orthorhombic BaCsI3 in Pnma, #62, (1 0 0)-oriented surface, d_slab = 9.1 Å / DFT-r2SCAN / avg. NN distance r_NN 3.504 Å / separation of the film's two opposite outermost atomic planes 7.964 Å / shortest interatomic distance d_min 3.312 Å